Calculated properties

clean Ru(0001), TiI4 adsorbed on a full inhibitor layer of butanethiol (bound by BuSH → C4H9S* + ½ H2; 5.7 per nm²), cell footprint 1.57 nm² by optB88-vdW//r2SCAN+rVV10 (remark: not checked against measurements) -> ΔE_ads for the molecularly adsorbed state (negative = stable) -0.90 eV
bare amorphous Al2O3, reaction Ru(tmm)(CO)3 → Ru(tmm)(CO)2* + CO (Ru(tmm)(CO)3 = tricarbonyl(trimethylenemethane)ruthenium) at a full inhibitor layer of aniline (bound by aniline → C6H6N* + H*; 2.7 per nm²), 1.11 nm² cell by optB88-vdW//r2SCAN+rVV10 (remark: not checked against measurements; one patch of a glass that a learned potential made) -> E(adsorbed products) − E(separated reactants) 1.39 eV, reaction energy from the separated reactants to the separated products 1.21 eV
clean Cu(111), reaction AlH3(NMe3) → AlH2(NMe3)* + H* (AlH3(NMe3) = trihydrido(trimethylamine)aluminium) at a full inhibitor layer of aniline (bound by aniline → C6H6N* + ½ H2; 5.4 per nm²), 10 Pa gas pressure, 1.48 nm² cell by transition-state theory on optB88-vdW//r2SCAN+rVV10 (remark: not checked against measurements; a lower path may exist; from a constrained structure, not a true saddle; with estimated vibrations) -> base-10 logarithm of the unimolecular rate constant from the adsorbed state in s⁻¹ at 250 °C -23.9
bare W(110), NH3 adsorbed on a full inhibitor layer of aniline (bound by aniline → C6H6N* + ½ H2; 2.7 per nm²), 1.48 nm² cell, gas at 10 Pa by transition-state theory on r2SCAN+rVV10 (remark: this method missed its lab check on layers' densities and losses; includes a rearrangement of the surface) -> log10 θ_mol,eq (fractional, non-reactive) at 250 °C -9.1
a-HfO₂ (6.7 OH/nm²), reaction Hf(NMe2)4 → HfC8H24N4(H)* (in which the surface's O-H bond parts, with what it took from the surface in brackets; Hf(NMe2)4 = tetrakis(dimethylamido)hafnium) at a full inhibitor layer of isopropanol (bound by iPrOH + OH* → C3H7O* + H2O; 5.0 per nm²), 10 Pa gas pressure, 1.19 nm² cell by transition-state theory on rev-vdW-DF2//r2SCAN+rVV10 (remark: not checked against measurements; one patch of a glass that a learned potential made; with estimated vibrations) -> activation energy of the reaction from the adsorbed state, from the local Arrhenius slope at 250 °C 2.18 eV, base-10 logarithm of the unimolecular rate constant from the adsorbed state in s⁻¹ at 250 °C -11.1, log10 of the site-normalized forward reaction rate in s⁻¹ at 250 °C, treating the reaction as irreversible -21.1
clean Mo(110), reaction [C2H5S]* + Mo(CO)6 → [C2H5S]Mo(CO)5* + CO at a full inhibitor layer of ethanethiol (bound by EtSH → C2H5S* + ½ H2; 5.9 per nm²), less one molecule per cell,, 10 Pa gas pressure, 1.54 nm² cell by transition-state theory on r2SCAN+rVV10 (remark: not checked against measurements; from a constrained structure, not a true saddle; the separated products may be too high; with estimated vibrations) -> log10 of the net turnover frequency in s⁻¹ at 150 °C, neglecting competing reactions -10.7, log10 of the net turnover frequency in s⁻¹ at 250 °C, neglecting competing reactions -9.4, log10 of the net turnover frequency in s⁻¹ at 350 °C, neglecting competing reactions -8.4
clean distorted cubic-phase TaN(100), MoOF4 adsorbed, cell footprint 1.54 nm² by transition-state theory on rev-vdW-DF2//r2SCAN+rVV10 (remark: not checked against measurements; a structure isn't fully relaxed; its electronic state is in doubt; the ideal slab's distortion is peculiar to this cell) -> activation energy of non-dissociative desorption at 250 °C (Arrhenius) 5.50 eV, common logarithm of k_des in s⁻¹ for the molecularly adsorbed species leaving intact at 150 °C -46.6, common logarithm of k_des in s⁻¹ for the molecularly adsorbed species leaving intact at 250 °C -34.0, common logarithm of k_des in s⁻¹ for the molecularly adsorbed species leaving intact at 350 °C -25.6, common logarithm of k_des in s⁻¹ for the molecularly adsorbed species leaving intact at 450 °C -19.4
a-SiO₂ (4.1 OH/nm²), reaction [C6H5O]* + Ru(EtCp)2 → EtCp* + [C6H5O]Ru(EtCp) (Ru(EtCp)2 = bis(ethylcyclopentadienyl)ruthenium) at a full inhibitor layer of phenol (bound by phenol + OH* → C6H5O* + H2O; 4.1 per nm²), less one molecule per cell,, 10 Pa gas pressure, 1.45 nm² cell by transition-state theory on ωB97M-V//r2SCAN+rVV10 (remark: not checked against measurements; from a constrained structure, not a true saddle; one patch of a glass that a learned potential made; the final products' energy is unknown; the slab has a lower form; with estimated vibrations) -> log10 of the net turnover frequency in s⁻¹ at 150 °C, neglecting competing reactions -48.0, log10 of the net turnover frequency in s⁻¹ at 250 °C, neglecting competing reactions -39.4, log10 of the net turnover frequency in s⁻¹ at 350 °C, neglecting competing reactions -33.6
clean TiN(100) surface, reaction GaMe3 → GaMe2* + Me* (GaMe3 = trimethylgallium) at a full inhibitor layer of butanethiol (bound by BuSH → C4H9S* + ½ H2; 5.6 per nm²), less one molecule per cell,, 10 Pa gas pressure, 1.78 nm² cell by transition-state theory on rev-vdW-DF2//r2SCAN+rVV10 (remark: not checked against measurements; from a constrained structure, not a true saddle; the inhibitors move aside, over an unknown barrier; the reference layer relaxed to a lower form; with estimated vibrations) -> base-10 logarithm of the unimolecular rate constant from the adsorbed state in s⁻¹ at 250 °C -1.1
hydroxylated (0001) face of hexagonal wurtzite ZnO with OH in bridging positions at 5.6 groups per nm², reaction HfCp(NMe2)3 → Hf(C5H5)(NMe2)2* + NMe2* (HfCp(NMe2)3 = (cyclopentadienyl)tris(dimethylamido)hafnium), cell footprint 1.08 nm² by rev-vdW-DF2//r2SCAN+rVV10 (remark: not checked against measurements; the polar slab has an unscreened field) -> reaction energy before product desorption, relative to the separated reactants, with the surface annealed -1.97 eV
clean Pt(111), reaction Ru(acac)2(CO)2 → C12H13O6Ru* + H* (by C-H scission; Ru(acac)2(CO)2 = bis(acetylacetonato)dicarbonylruthenium), cell footprint 1.67 nm² by rev-vdW-DF2//r2SCAN+rVV10 (remark: r2SCAN+rVV10 missed its lab check on barriers; the adsorbed molecule has a nearly broken bond) -> activation barrier from the adsorbed state 0.86 eV
wurtzite CoO(0001) with 5.7 bridging OH per nm² (a model of cobalt's native oxide), carrying the product of Ru(EtCp)2 → C14H17Ru* + H* (by C-H scission, and then H2O leaves to the gas, taking the surface's OH with it), H2 adsorbed, 1.40 nm² cell by optB88-vdW//r2SCAN+rVV10 (remark: not checked against measurements; the precursor's own reaction is doubtful; this method nearly closes the oxide's gap) -> ΔE_ads for the molecularly adsorbed state (negative = stable) -0.13 eV